{"formula": "YV2Pd9", "sg": "#123", "case": "Au replacing Pd (site 2 of 4), 1 in 18", "xc": "optPBE-vdW", "electronic density of states near the Fermi level (within about 0.4 eV) [states/eV per atom]": 0.767, "spin polarization near the Fermi level [%]": 69.32, "net spin magnetic moment per cell [μ_B]": 4.869, "largest local spin magnetic moment μ_spin [μ_B]": 1.314}
{"formula": "HfZr4Se7Te3", "sg": "#156", "case": "Br replacing Se (site 7 of 7), 1 in 21", "xc": "mTASK", "electronic density of states near the Fermi level (within about 0.4 eV) [states/eV per atom]": 0.212}
{"formula": "YRuO4", "sg": "#14", "xc": "SCAN+rVV10", "electronic density of states near the Fermi level (within about 0.4 eV) [states/eV per atom]": 0.548}
{"formula": "Zn4Al3", "sg": "#176", "case": "neutral Al on the Zn site (next to 3 Al and 9 Zn), 28-atom cell", "xc": "optB86b-vdW", "electronic density of states near the Fermi level (within about 0.4 eV) [states/eV per atom]": 0.360}